Calculated properties

Crystal, Symmetry, System, Functional, Result
GaAlIn4Sb6, P3m1, (0001) plane strained biaxially by -0.8%, DFT-PBE, volume 34 Å³/atom
Co3Ti3GeSi2, P-6, -, DFT (LDA), lattice constant a 5.962 Å; lattice constant c 3.633 Å; density 6.670 g/cm³; mean distance to the nearest neighbour 2.373 Å; shortest distance from Si to its first shell of neighbours 2.286 Å; longest distance from Si to its first shell of neighbours 2.564 Å